## MgAs2 in I4122, at 4 GPa
PBEsol results
lowest optical-branch frequency at the BZ center (negative for an imaginary mode): 69.35 cm⁻¹

## K2SF4Cl2 in I4/m, #87
evGW0@r²SCAN results
calculated Eg: 4.75 eV

## NaLi2F3 in Immm, #71
r2SCAN results
remark: doubtful
mh* (harmonic average over directions): 2.398 m_0

## YLaAl4 in F-43m, #216
r2SCAN results
cell volume per atom: 21.4 Å3/atom

## TaNb2N3 in R32, #155
HSE06 results
calculated Eg: 0.00 eV

## VWNbC3 in Imm2, #44
PET-OMat-S (machine-learned potential) results
Voigt–Reuss–Hill shear modulus: 169.6 GPa
E_VRH: 428.3 GPa
isotropic Poisson ratio (VRH): 0.263
polycrystalline longitudinal sound velocity: 7.367 km/s
isotropic aggregate VS: 4.180 km/s
Debye temperature derived from elastic moduli: 634.5 K

## Ba2SrCaS4 in Cmmm
SevenNet-l3i5 (machine-learned potential) results
enthalpy of formation: -2.05 eV/atom

## Na3TiCo2O6 in C2/m, #12
SevenNet-0 (machine-learned potential) results
Voigt–Reuss–Hill shear modulus: 26.24 GPa
E_VRH: 71.61 GPa
largest normal-mode wavenumber at the simulation cell's Brillouin-zone center: 524.8 cm⁻¹
isotropic Poisson ratio (VRH): 0.364
polycrystalline longitudinal sound velocity: 5.386 km/s
isotropic aggregate VS: 2.489 km/s

## In3P2Sb in I-4m2, #119, at p = 1 GPa
r2SCAN results
relative volume variation: -1.643 %

## MgCdInBi in Pmmm, #47
PBEsol results
density of states within about 0.2 eV of the Fermi energy: 0.412 states/eV per atom
mean Fermi velocity ⟨vF⟩: 9.388 10⁵ m/s

## CdHgZn3S5 in R3m, #160
PET-OMAD-S (machine-learned potential) results
cell volume per atom: 21.4 Å3/atom

## RbKZrF6 in P312, #149
LDA results
remark: doubtful: it relaxed to a cell whose proportions differ from the given one's by over 8%
calculated minimum direct energy gap: 6.849 eV

## In4GaP5 in I-4, #82, ε_[100] = -1.5%, uniaxial
N12-SX results
calculated Eg: 1.76 eV
expt.: unstrained Ga0.2In0.8P (alloy, F-43m): band gap 1.54 eV (single crystal, 300 K, direct, absorption)

## Zn4SSeTe2 in R3m, #160
PET-OMat-S (machine-learned potential) results
cell volume per atom: 25.7 Å3/atom

## TiRuCN in I-4m2, #119
PET-MAD-S 1.6 (machine-learned potential) results
remark: without LO-TO splitting
highest phonon wavenumber at q = 0 (without LO–TO splitting): 590 cm⁻¹

## calcium indium oxide in Cmcm, #63, ε_biax = +1% in the (100) plane
HSE06 results
distance from Ca to its farthest first-shell neighbor: 2.496 Å
perpendicular strain ε⊥ along the (100) normal: -0.529 %

## LuZr3Al8 in P3m1, #156
r²SCAN+D3(BJ) results
density of states within about 0.4 eV of the Fermi energy: 0.384 states/eV per atom

## RbTaAs2 in I-42d
HSE06 results
calculated Eg: 0.68 eV

## GaAl3As2PSb in Cm, #8
PBEsol results
remark: without LO-TO splitting
highest phonon wavenumber at q = 0 (without LO–TO splitting): 386 cm⁻¹

## ScGaCO in P63mc, #186
HSE06 results
calculated minimum direct energy gap: 3.382 eV

## Ti2VSi6 in C222, #21
PET-OMat-S (machine-learned potential) results
Voigt–Reuss–Hill shear modulus: 111.5 GPa
E_VRH: 268.4 GPa
isotropic Poisson ratio (VRH): 0.203
polycrystalline longitudinal sound velocity: 8.390 km/s
isotropic aggregate VS: 5.120 km/s
Debye temperature derived from elastic moduli: 704.0 K

## Na2MgSiSe4 in I-42m, #121
MACE-MPA-0 (machine-learned potential) results
lowest optical-branch frequency at the BZ center (negative for an imaginary mode): 29.51 cm⁻¹

## LaCu2Ga3 in P6/mmm, #191, ε_biax = -1.6% in the (10-10) plane
HSE06 results
remark: doubtful
energy relative to the unstrained structure: 4.117 meV atom⁻¹

## monocalcium gallate in Fd-3m, #227
PBEsol results
elastic constant C44: 75.90 GPa
isotropic Poisson ratio (VRH): 0.380

## Sr4PtAu in P4/mmm, #123
HSE06 results
elastic constant C33: 66.40 GPa
elastic constant C44: 3.70 GPa
isotropic Poisson ratio (VRH): 0.348
polycrystalline longitudinal sound velocity: 2.737 km/s
isotropic aggregate VS: 1.321 km/s
Debye temperature derived from elastic moduli: 133.8 K

## BaAl2Te4 in Cccm, #66
HSE06 results
enthalpy of formation: -1.08 eV/atom

## mercury dichloride in P3m1, #156
r2SCAN results
remark: doubtful: it includes the strain energy of another functional's geometry
enthalpy of formation: -0.72 eV/atom
expt.: HgCl2 (orthorhombic, Pnma): formation enthalpy -224.3 kJ/mol

## dinickel boride in I4/mcm, #140, at p = 3 GPa
r2SCAN results
a-axis length: 4.912 Å
lattice parameter c: 4.196 Å
D_calc: 8.412 g/cm^3
mean distance to the closest neighbouring atom: 2.103 Å
minimum first-shell distance around Ni: 2.106 Å
distance from Ni to its farthest first-shell neighbor: 2.673 Å
expt.: Ni2B (CuAl2 type (C16), I4/mcm) at ambient pressure: a = 4.98, c = 4.24 Å; Ni2B (tetragonal, I4/mcm) at ambient pressure: density 8.05 g/cm³ (theoretical density from lattice)

## MgBe3Se3Te in Pmm2, #25
PET-OMAD-S (machine-learned potential) results
incompressibility: 63 GPa

## Na2H2ClF3 in Pm, #6, +4.5% biaxial strain in (001), no Poisson relaxation
MACE-MPA-0 (machine-learned potential) results
remark: without LO-TO splitting
highest phonon wavenumber at q = 0 (without LO–TO splitting): 1764 cm⁻¹

## ZnGePAs in R3m, #160, at p = 2 GPa
PET-OMat-S (machine-learned potential) results
remark: without LO-TO splitting
highest phonon wavenumber at q = 0 (without LO–TO splitting): 368 cm⁻¹

## BaSrCuGa in R3m, #160
PET-MAD-S 1.6 (machine-learned potential) results
cell volume per atom: 35.3 Å3/atom